4H-SiC (P63mc), interstitial Ti, 4H polytype, charge +4 by r2SCAN meta-GGA (remark: such values missed their lab check) => initial-state C 1s binding-energy shift from the perfect crystal (mean over 3 atoms 2.0 Å from the defect's centre) 3.16 eV, initial-state C 1s binding-energy shift from the perfect crystal (mean over 3 atoms 2.4 Å from the defect's centre) 2.48 eV, initial-state C 1s binding-energy shift from the perfect crystal (mean over 3 atoms 3.7 Å from the defect's centre) 1.49 eV